GGA-PBEsol gives orthorhombic FrK4Br5 (Immm) a theoretical minimum direct energy gap of 3.970 eV.
M06-SX gives orthorhombic NaS (Immm) a theoretical energy gap of 2.43 eV.